Computed values

crystal & case & method & remark & log10(rate on W(110) / rate on hydroxylated Si$_{3}$N$_{4}$) at 150 °C & log10(rate on W(110) / rate on hydroxylated Si$_{3}$N$_{4}$) at 250 °C & log10(rate on W(110) / rate on hydroxylated Si$_{3}$N$_{4}$) at 350 °C \\
\hline
bare W(110) against β-Si$_{3}$N$_{4}$(0001) with OH and NH densities of 6.0 and 6.0 nm⁻² & initial uptake of tetrakis(dimethylamido)hafnium with no inhibitor, precursor partial pressure 10 Pa & transition-state theory on r2SCAN+rVV10 (no better than guessing on published processes) & this method missed its lab check on sticking probabilities; first steps on ideal surfaces, not a film's selectivity; the slab has a lower form; this approach missed its lab check on selectivity; uptake on W(110) may be too high & 0.0 & 0.0 & 0.1 \\